Calculations on Rb3Cs3Cl2Br4 [C2] with MACE-MPA-0 (machine-learned potential) yield a B0 of 12 GPa. Calculations on CaLa2TiO6 [R3] with DFT-PBEsol yield a B0 of 111 GPa. With rVV10, we obtain for TiN2O6F2 [P-3] a B0 of 33 GPa. With DFT-PBEsol, we obtain for Zn7HgS6Te2 [P3m1] a B0 of 65 GPa. With rVV10, we obtain for Ga5InTe3Se3 [Cm] a B0 of 26 GPa. Calculations on La2Ni2O3N [Fmmm] with DFT-PBEsol yield a B0 of 170 GPa. With rVV10, we obtain for Sn2TeSe2S4 [C2] a B0 of 33 GPa. With PET-OMAD-S (machine-learned potential), we obtain for Sr3As2P [P-62m] a B0 of 43 GPa. Calculations on YLaSeS [R3m] with PET-MAD-S 1.6 (machine-learned potential) yield a B0 of 81 GPa. Calculations on barium lanthanum sulfide (Ba3La4S9) [R3] with DFT-PBEsol yield a B0 of 51 GPa. Calculations on ZnRh2NiC [P4/mmm] with DFT-HSE06 yield a B0 of 235 GPa. With DFT-r2SCAN, we obtain for platinum copper germanide (Pt2CuGe) [Cmmm] a B0 of 198 GPa.